Computed values

* Y2CoNi4Ge3 (space group P-4m2): DFT (r2SCAN) volume 15.5 Å^3/atom